Calculated properties

* half-Heusler AsCoTi: PBE birefringence (extraordinary less ordinary index) 0.000
* AgBr4Cu3 [P-43m]: r²SCAN+D4 birefringence (extraordinary less ordinary index) 0.000
* Mg3Se4Sr [Pm-3m]: PBEsol birefringence (extraordinary less ordinary index) 0.000
* ordered Al0.75In0.25Sb [P-43m]: PBEsol birefringence (extraordinary less ordinary index) 0.000
* altaite (PbTe): PBEsol birefringence (extraordinary less ordinary index) 0.000
* As3Li4PZn4 [P-43m]: PBE birefringence (extraordinary less ordinary index) 0.000
* B4P3Sb [P-43m]: PBEsol birefringence (extraordinary less ordinary index) 0.000
* spinel O4Rh2Zn: PBE birefringence (extraordinary less ordinary index) 0.000
* spinel CdIn2O4 [Fd-3m]: PBE birefringence (extraordinary less ordinary index) 0.000
* BiCo4Sb3Zr4 [P-43m]: PBE birefringence (extraordinary less ordinary index) 0.000
* Sr2ZnTeO6 [Fm-3m]: PBEsol birefringence (extraordinary less ordinary index) 0.000
* Nowotny–Juza LiPZn: LDA birefringence (extraordinary less ordinary index) 0.000
* BaCaO6Sn2 [Fm-3m]: PBE birefringence (extraordinary less ordinary index) 0.000
* AlB3P4 [P-43m]: r²SCAN birefringence (extraordinary less ordinary index) 0.000
* NiPt3Si4Ti4 [P-43m]: PBE birefringence (extraordinary less ordinary index) 0.000
* zinc-blende AlAs [F-43m]: PBEsol+D3(BJ) birefringence (extraordinary less ordinary index) 0.000